At the r²SCAN+rVV10 level, the (110) facet of TiZrCN (#123) (slab thickness = 4.5 Å) shows a D(E) averaged from about 0.2 eV below to about 0.2 eV above E_F of 0.358 states/eV per atom.
At the revPBE+D3(BJ) level, substitutional gallium on the aluminum site in ordered In₀.₇₅Al₀.₂₅N (#6) (sublattice concentration 1/4) shows a calculated largest energy gap near the Fermi level of 0.363 eV and a calculated E_LUMO − E_HOMO of 0.363 eV.
At the vdW-DF level, the (112̄0) facet of InGaZnO₄ (IGZO) (#160) (slab thickness = 6.6 Å) shows an EA of 4.72 eV.
At the revPBE level, a neutral vacancy on the titanium sublattice (site 1 of 2) in Ti₂W₃CN₄ (#156) (40-atom cell, μ_i = μ_i(pure element)) (remark: doubtful: it includes the strain energy of another functional's geometry) shows an E_form of 2.15 eV.